First-principles data

Calculations on Bi substituting for Te (6-fold site) in Bi2Te3-type In2Te3 (R-3m) (16.7% Bi) with PBE+D3 yield a DOS within ~0.4 eV of E_F of 0.417 states/eV per atom.
Calculations on LaY₃Se₄ (Pm-3m, cubic) with GGA-PBE yield a DOS within ~0.4 eV of E_F of 0.529 states/eV per atom.
With LAK, we obtain for SrHfBi₂Sb₄ (P4/mmm, tetragonal) a DOS within ~0.4 eV of E_F of 0.562 states/eV per atom.
With r²SCAN, we obtain for a Sc_Nb center in NbWS₄ (P-6m2, hexagonal) (1 of 4 replaced) (remark: doubtful: the average over energy may be far from the value at the Fermi level itself, and can even change the other way) a DOS within ~0.4 eV of E_F of 0.231 states/eV per atom.
Calculations on a neutral Ni_Se center in KNi₂Se₂ (I4/mmm, tetragonal) (25 atoms per supercell) with GGA-PBEsol yield a DOS within ~0.4 eV of E_F of 1.041 states/eV per atom and a spin polarization near E_F of -1.10 %.
Calculations on Pb substituting for Ti (site 1 of 3) in HfTi5N6 (P-1) (1 in 15) with r²SCAN yield a DOS within ~0.4 eV of E_F of 0.400 states/eV per atom.
With LDA, we obtain for a Sb_Mo center (next to 2 Mo, 2 Se and 4 Te) in MoSeTe (Pm, monoclinic) (x_Sb = 12.5%) a DOS within ~0.4 eV of E_F of 0.411 states/eV per atom.
Calculations on body-centered cubic silver with GGA-PBE yield a DOS within ~0.4 eV of E_F of 0.273 states/eV per atom.
With GGA-PBEsol, we obtain for Al₃InSb₃N (R3m, rhombohedral) a DOS within ~0.4 eV of E_F of 0.338 states/eV per atom and a ΔE_mix vs. P-43m In₄Sb₃N and P-43m Al₄Sb₃N of -12.36 meV per atom.
Calculations on AgAu₇Zn₈ (Pm-3m, cubic) with GGA-PBE yield a DOS within ~0.4 eV of E_F of 0.238 states/eV per atom and a ΔE_mix vs. Pm-3m AgZn and Pm-3m AuZn of -2.613 meV per atom.
With rev-vdW-DF2, we obtain for an Ag_Pt center in orthorhombic platinum silicide (Pnma, orthorhombic) (x_Ag = 6.25%) a DOS within ~0.4 eV of E_F of 0.264 states/eV per atom.
Calculations on L10 PdAu with GGA-PBEsol (remark: doubtful) yield a DOS within ~0.4 eV of E_F of 0.712 states/eV per atom.
Calculations on IrPd2NiGe2 (P21/m) with vdW-DF-cx yield a DOS within ~0.4 eV of E_F of 0.398 states/eV per atom.
Calculations on a Bi_Se center in TiSeS (P-3m1, trigonal) (x_Bi = 12.5%) with PBE+D3(BJ) yield a DOS within ~0.4 eV of E_F of 0.418 states/eV per atom.
With r²SCAN+D3(BJ), we obtain for a neutral Cuᵢ center in 1T-titanium disulfide (27 atoms per supercell) (remark: doubtful) a DOS within ~0.4 eV of E_F of 0.217 states/eV per atom.
Calculations on the (111) pyrite-type palladium diantimonide surface (7.5 Å thin film) with GGA-PBEsol yield a DOS within ~0.4 eV of E_F of 0.418 states/eV per atom.